DFT results

When O$_{3c}$ vacancy with one Ti neighbor in HfO$_{2}$ under Δμ(O) = −3 eV is calculated with VASP (PBEsol, Makov-Payne), the first-electron lattice relaxation energy E$_{rel}$ is 0.955 eV, the vertical excitation energy of the first trapped electron to the conduction band edge is 2.40 eV, the effective correlation energy U_eff is 0.344 eV and the E$_{bind}$ is 0.485 eV. We ran VASP (HSE06 single points, Freysoldt) on Al-adjacent fourfold vacancy in the Y$_{2}$O$_{3}$ lattice at a Δμ(O) of −4 eV and found that its first-electron lattice relaxation energy E$_{rel}$ is 0.951 eV and its vertical excitation energy of the first trapped electron to the conduction band edge is 2.95 eV. We ran VASP (PBEsol, Makov-Payne) on 3-fold coordinated V$_{O}$ with neighboring Si and Sr in ZrO$_{2}$ for Δμ(O) = −3 eV and found that its first-electron lattice relaxation energy E$_{rel}$ is 1.17 eV, its vertical excitation energy of the first trapped electron to the conduction band edge is 1.34 eV, its effective correlation energy U_eff is -0.563 eV and its E$_{bind}$ is 2.63 eV.